DFT results

Crystal  Case  Theory  Remark  Result
a-In–Ga–Zn–O with cation ratio In:Ga:Zn = 3:2:1  O atom (bonded to 2 Ga and 1 Zn at 1.81 to 2.02 Å), quenched sample no. 4, free of defects  LAK on r²SCAN geometries  such values missed their lab check; a learned potential made the glass  NQCC C_Q for ¹⁷O 5.12 MHz
indium zinc oxide (amorphous, 5 In per 1 Zn)  O atom (bonded to 3 In at 2.06 to 2.16 Å), quenched sample no. 4, free of defects  r²SCAN with semicore states  such values missed their lab check; a learned potential made the glass  NQCC C_Q for ¹⁷O 4.86 MHz
gallium zinc oxide (amorphous, 2 Ga per 1 Zn)  O atom (neighbours Ga at 1.84 Å (which has 4 O), Ga at 1.87 Å (4 O), Zn at 2.06 Å (2 O); 3.32 Å from the defect) at an O vacancy (charge 0; the missing O was bonded to 2 Ga and 2 Zn; nearest metals Zn at 1.6 Å, Zn at 1.6 Å, Ga at 1.9 Å, Ga at 2.5 Å and Ga at 3.5 Å)  HSE06 on r²SCAN geometries  such values missed their lab check; a learned potential made the glass  NQCC C_Q for ¹⁷O 5.63 MHz; electric-field-gradient (EFG) asymmetry η 0.87
amorphous Ga-Zn oxide (Ga:Zn = 1:5)  O atom (bonded to 4 Zn; 3.78 Å from the defect) at interstitial H (charge +1; as a hydroxyl; nearest metals Zn at 2.3 Å, Zn at 2.4 Å, Zn at 2.4 Å, Ga at 2.6 Å and Zn at 3.1 Å)  r2SCAN  such values missed their lab check; a learned potential made the glass; includes a lasting rearrangement of the glass  NQCC C_Q for ¹⁷O -1.45 MHz; electric-field-gradient (EFG) asymmetry η 0.71
a-In–Ga–Zn–O with cation ratio In:Ga:Zn = 2:3:1  O atom (bonded to 2 In and 1 Ga at 1.86 to 2.14 Å) (the 2nd highest in coupling of 3 such), quenched sample no. 3, free of defects  r²SCAN with semicore states  such values missed their lab check; a learned potential made the glass  NQCC C_Q for ¹⁷O 4.39 MHz
gallium zinc oxide (amorphous, 1 Ga per 1 Zn)  O atom (bonded to 2 Ga and 1 Zn; 2.79 Å from the defect) at an O vacancy (charge 0; the missing O was bonded to 1 Ga and 2 Zn; nearest metals Ga at 1.4 Å, Zn at 1.5 Å, Zn at 1.8 Å, Ga at 3.3 Å and Ga at 3.4 Å)  LAK on r²SCAN geometries  such values missed their lab check; a learned potential made the glass  NQCC C_Q for ¹⁷O 2.88 MHz
amorphous In-Ga-Zn oxide (In:Ga:Zn = 4:1:1)  O atom (bonded to 4 In; 3.43 Å from the defect) at an O vacancy holding one H (charge -1; as H on metal; the missing O was bonded to 3 In; nearest metals In at 1.4 Å, In at 2.2 Å, In at 2.6 Å, In at 3.6 Å and Ga at 3.8 Å)  HSE06 on r²SCAN geometries  such values missed their lab check; a learned potential made the glass; metals trap two of the electrons, and in HSE06 such forms are almost never as stable as charge +1; includes a lasting rearrangement of the glass  NQCC C_Q for ¹⁷O -1.28 MHz
amorphous In-Ga oxide (In:Ga = 1:5)  O atom (bonded to 1 In and 2 Ga; 2.67 Å from the defect) at interstitial H (charge +1; as a hydroxyl; nearest metals Ga at 2.2 Å, Ga at 2.5 Å, In at 2.6 Å, Ga at 2.8 Å and Ga at 3.0 Å)  HSE06 on r²SCAN geometries  such values missed their lab check; a learned potential made the glass  NQCC C_Q for ¹⁷O 4.65 MHz
a-Ga₂O₃  O atom (bonded to 3 Ga; 3.62 Å from the defect) at an O vacancy with one H 2.4 Å away (charge -1; as H on metal; the missing O was bonded to 4 Ga; the metals nearest to the vacant site are Ga at 1.2 Å, Ga at 1.5 Å, Ga at 3.2 Å, Ga at 3.4 Å and Ga at 3.4 Å)  HSE06 on r²SCAN geometries  such values missed their lab check; a learned potential made the glass; metals trap two of the electrons  NQCC C_Q for ¹⁷O 4.49 MHz
amorphous In-Zn oxide (In:Zn = 2:1)  O atom (bonded to 4 In at 2.08 to 2.28 Å), defect-free, quenched sample 3  r²SCAN with semicore states  such values missed their lab check; a learned potential made the glass  NQCC C_Q for ¹⁷O -1.59 MHz
amorphous In-Ga oxide (In:Ga = 3:1)  O atom (bonded to 3 In and 1 Ga at 1.97 to 2.29 Å), defect-free, quenched sample 7  LAK on r²SCAN geometries  such values missed their lab check; a learned potential made the glass  NQCC C_Q for ¹⁷O 2.56 MHz
indium gallium oxide (amorphous, 2 In per 1 Ga)  O atom (bonded to 1 In and 2 Ga; 3.43 Å from the defect) at an O vacancy (charge 0; the missing O was bonded to 2 In and 1 Ga; nearest metals Ga at 1.7 Å, In at 1.9 Å, In at 2.4 Å, In at 3.0 Å and Ga at 3.1 Å)  LAK on r²SCAN geometries  such values missed their lab check; a learned potential made the glass  NQCC C_Q for ¹⁷O 3.87 MHz
gallium zinc oxide (amorphous, 5 Ga per 1 Zn)  O atom (bonded to 3 Ga; 3.83 Å from the defect) at an O vacancy holding one H (charge +1; as H on metal; the missing O was bonded to 3 Ga; nearest metals Ga at 1.6 Å, Ga at 1.9 Å, Ga at 3.0 Å, Ga at 3.2 Å and Ga at 3.6 Å)  LAK on r²SCAN geometries  such values missed their lab check; a learned potential made the glass; includes a lasting rearrangement of the glass  NQCC C_Q for ¹⁷O 5.71 MHz
a-In–Ga–Zn–O with cation ratio In:Ga:Zn = 5:1:6  O atom (bonded to 3 In and 1 Zn; 2.82 Å from the defect) at an O vacancy holding two H (charge 0; as two H on metals; the missing O was bonded to 4 Zn; nearest metals Zn at 1.9 Å, Zn at 1.9 Å, Zn at 1.9 Å, Zn at 2.2 Å and Ga at 3.5 Å)  r2SCAN  such values missed their lab check; a learned potential made the glass  NQCC C_Q for ¹⁷O -1.79 MHz; electric-field-gradient (EFG) asymmetry η 0.84
gallium zinc oxide (amorphous, 1 Ga per 2 Zn)  O atom (bonded to 1 Ga and 3 Zn; 3.27 Å from the defect) at interstitial H (charge -1; as a hydroxyl; nearest metals Zn at 2.4 Å, Zn at 2.4 Å, Ga at 2.5 Å, Zn at 2.9 Å and Zn at 3.1 Å)  r2SCAN  such values missed their lab check; a learned potential made the glass; metals trap two of the electrons, and in HSE06 such forms are almost never as stable as charge +1; includes a lasting rearrangement of the glass  NQCC C_Q for ¹⁷O -2.91 MHz; electric-field-gradient (EFG) asymmetry η 0.37
indium zinc oxide (amorphous, 1 In per 2 Zn)  O atom (neighbours Zn at 2.07 Å (which has 4 O), Zn at 2.12 Å (4 O), In at 2.16 Å (5 O), In at 2.20 Å (5 O); 3.0 Å from the defect) at an O vacancy holding one H (charge +1; as H on metal; the missing O was bonded to 1 In and 3 Zn; nearest metals Zn at 1.9 Å, Zn at 2.0 Å, In at 2.3 Å, Zn at 2.6 Å and Zn at 3.4 Å)  LAK on r²SCAN geometries  such values missed their lab check; a learned potential made the glass  NQCC C_Q for ¹⁷O -3.00 MHz; electric-field-gradient (EFG) asymmetry η 0.32